First-principles data

When Fe (Fm-3m) is calculated with PW91 (remark: doubtful), the DOS within ~0.2 eV of E_F is 1.613 states/eV per atom and the ⟨v_F⟩ is 3.781 10⁵ m/s.

We ran LDA on a (110) slab of MnNiZn2 (P4/mmm) (film thickness 5.6 Å) and found that its DOS within ~0.2 eV of E_F is 0.621 states/eV per atom, its spin polarisation near the Fermi level is -24.00 % and its maximum local spin moment is 3.078 μB.